Calculated properties

| Compound | Symmetry | Case | Functional | Remark | Magnetization M [μ_B/atom] | experiment |
|---|---|---|---|---|---|---|
| rutile VO2 | P42/mnm | (100) surface, film thickness 11.3 Å | PW91 | - | 0.33 | - |
| B2 CoFe | Pm-3m | (110) surface, 12.1 Å film | LDA (VWN) | - | 2.23 | - |
| L10 NiFe | - | (101) surface, film thickness 10.1 Å | GGA-PBEsol | - | 1.64 | - |
| NiCu2 | - | (111) film, about 13 Å thick, with V for the outermost Cu | RPBE | - | 0.38 | - |
| CoIr | P4/mmm | - | DFT-LDA | - | 0.47 | - |
| Al2Co | P-3m1 | - | GGA-PBEsol | - | 0.14 | - |
| CdMnTe2 | P-3m1 | (11-20) surface, film thickness 6.2 Å | revPBE | - | 1.19 | - |
| MnP2SnS6 | C2 | sheet, 1 layer | DFT-LDA | - | 0.50 | - |
| TiSi | - | (010) slab, approx. thickness 8 Å, Mo instead of the outermost Ti | GGA-PBE | - | 0.02 | - |
| Fe4Co | I4/m | - | GGA-PBE | - | 2.35 | - |
| MnPd4Zn | P21/m | (010) surface, film thickness 4.1 Å | DFT-LDA | not the ground state | 0.81 | - |
| wurtzite-stannite Cu2MnGeS4 | - | - | HSEsol | - | 0.62 | - |
| GeNi2O4 | Fd-3m | - | GGA-PBE | - | 0.57 | - |
| CoTi | - | (110) film, about 8 Å thick | revPBE | - | 0.12 | - |
| cubic K2CrF6 | - | - | HSE | - | 0.22 | - |
| CsVAs2Te7 | C2 | (100) surface, 10.6 Å film | AM05 | - | 0.09 | - |
| L12-ordered Fe3Pt | - | (111) surface, film thickness 4.3 Å | r²SCAN | - | 2.46 | - |
| MnNiCl2I2 | Cm | sheet, 1 layer | DFT-LDA | - | 1.11 | - |
| CrI2 | Cmc21 | - | HSE | - | 1.33 | - |
| GdPt3 | Pm-3m | (111) surface, film thickness 11.8 Å | rev-vdW-DF2+U | - | 1.77 | - |
| VFe2Co | P4/mmm | - | GGA-PBEsol | doubtful | 1.08 | - |
| NiCu | C2/m | (100) surface, film thickness 12.1 Å | GGA-PBEsol | - | 0.17 | - |
| MnAsPO6 | P312 | - | GGA-PBE | - | 0.56 | - |
| CrAsSe4 | P2/m | 2D sheet, 2 monolayers | DFT-LDA | - | 0.30 | - |
| L12 Ni3Fe | Pm-3m | - | r²SCAN | - | 1.31 | saturation moment per atom 1.22 μB (single crystal, 300 K, atomically ordered, volume magnetization) |
| bcc Fe | - | - | PW91 | - | 2.08 | saturation moment per atom 2.2 μB (bulk) |
| NiO | Fm-3m | (001) surface, film thickness 10.2 Å | GGA-PBE | not the ground state; doubtful | 0.49 | - |
| Co | - | (001) slab, approx. thickness 14 Å, Rh instead of the outermost Co | GGA-PBE | - | 1.32 | - |
| CuNi3I8 | C2/m | 2D sheet, 2 monolayers | r²SCAN+rVV10 | - | 0.53 | - |
| TaVSn2S6TeSe | P3m1 | - | r²SCAN | - | 0.10 | - |
| CdFeBr4 | C2/m | - | rVV10 | - | 0.67 | - |
| MoMn | Cmmm | (010) surface, film thickness 10.6 Å | GGA-PBE | doubtful | 0.70 | - |